We ran r²SCAN on Ir5Ge7 in #107 (remark: metallic, and in good metals electrons carry most of the heat) and found that its B/G is 2.80, its longitudinal sound velocity is 4.74 km/s, its transverse acoustic velocity is 2.33 km/s, its average acoustic velocity is 2.61 km/s, its θ_Debye is 306 K and its amorphous limit of the lattice thermal conductivity is 0.81 W/mK. When YbTi2Al20 in #227 is calculated with r²SCAN (remark: metallic, and in good metals electrons carry most of the heat), the B/G is 1.51, the longitudinal sound velocity is 7.08 km/s, the transverse acoustic velocity is 4.20 km/s, the average acoustic velocity is 4.65 km/s, the θ_Debye is 541 K and the amorphous limit of the lattice thermal conductivity is 1.3 W/mK. When AgCuF6 in P312 is calculated with r²SCAN, the B/G is 2.00, the longitudinal sound velocity is 5.00 km/s, the transverse acoustic velocity is 2.74 km/s, the average acoustic velocity is 3.06 km/s, the θ_Debye is 399 K and the amorphous limit of the lattice thermal conductivity is 1.1 W/mK. When Y2MgAl2 in Cmmm is calculated with r²SCAN (remark: metallic, and in good metals electrons carry most of the heat), the B/G is 1.36, the longitudinal sound velocity is 5.70 km/s, the transverse acoustic velocity is 3.47 km/s, the average acoustic velocity is 3.83 km/s, the θ_Debye is 396 K and the amorphous limit of the lattice thermal conductivity is 0.84 W/mK. When Zr2V3Al in #166 is calculated with r²SCAN (remark: metallic, and in good metals electrons carry most of the heat), the B/G is 2.14, the longitudinal sound velocity is 5.42 km/s, the transverse acoustic velocity is 2.91 km/s, the average acoustic velocity is 3.25 km/s, the θ_Debye is 372 K and the amorphous limit of the lattice thermal conductivity is 0.93 W/mK. We ran r²SCAN on Ba2CoAgN in #123 (remark: metallic, and in good metals electrons carry most of the heat) and found that its B/G is 1.97, its longitudinal sound velocity is 3.83 km/s, its transverse acoustic velocity is 2.11 km/s, its average acoustic velocity is 2.35 km/s, its θ_Debye is 242 K and its amorphous limit of the lattice thermal conductivity is 0.53 W/mK. When TaNb6Mo5 in #65 is calculated with r²SCAN (remark: metallic, and in good metals electrons carry most of the heat), the B/G is 3.31, the longitudinal sound velocity is 5.53 km/s, the transverse acoustic velocity is 2.57 km/s, the average acoustic velocity is 2.89 km/s, the θ_Debye is 335 K and the amorphous limit of the lattice thermal conductivity is 0.90 W/mK. When SrCu6Ge2 in P4/mmm is calculated with r²SCAN (remark: metallic, and in good metals electrons carry most of the heat), the B/G is 1.98, the longitudinal sound velocity is 4.60 km/s, the transverse acoustic velocity is 2.53 km/s, the average acoustic velocity is 2.82 km/s, the θ_Debye is 337 K and the amorphous limit of the lattice thermal conductivity is 0.87 W/mK.